Calculated properties

tetragonal Fe4ZrCaSi4 (space group P4/mmm), neutral missing Zr atom, 40-atom cell, from the pure elements by r2SCAN meta-GGA (remark: doubtful: it relaxed to a cell whose proportions differ from the given one's by over 8%) -> defect formation energy 4.4 eV